| compound | symmetry | theory | result |
|---|---|---|---|
| Y4CP | C2/c, #15 | r2SCAN+rVV10 | elastic constant (C44) 34.9 GPa; elastic constant (C55) 42.3 GPa; elastic constant (C66) 28.3 GPa; elastic constant (C15) 2.7 GPa; elastic constant (C25) 3.5 GPa; elastic constant (C35) 3.9 GPa |
| C14H12B2O4 | P21/c, #14 | r2SCAN+rVV10 | elastic constant (C44) 9.2 GPa; elastic constant (C55) 5.5 GPa; elastic constant (C66) 6.0 GPa; elastic constant (C15) -0.1 GPa; elastic constant (C25) 0.6 GPa; elastic constant (C35) -23.2 GPa |
| LaInTeO6 | P312, #149 | r2SCAN | elastic constant (C11) 240 GPa; elastic constant (C12) 128 GPa; elastic constant (C13) 91.2 GPa; elastic constant (C33) 153 GPa; elastic constant (C44) 57.7 GPa; elastic constant (C15) -17.9 GPa |
| GdMgIn intermetallic | P-62m, #189 | r2SCAN | elastic constant (C11) 99.9 GPa; elastic constant (C12) 26.9 GPa; elastic constant (C13) 37.7 GPa; elastic constant (C33) 101 GPa; elastic constant (C44) 55.2 GPa |